Computed values

| compound | theory | remark | harmonic free energy of adsorption at 10 Pa and 200 °C [eV] | harmonic free energy of adsorption at 10 Pa and 300 °C [eV] | harmonic free energy of adsorption at 10 Pa and 400 °C [eV] |
|---|---|---|---|---|---|
| C2H2 on the (111) surface of molybdenum | rev-vdW-DF2 | this method missed its lab check on binding energies | -2.29 | -2.03 | -1.78 |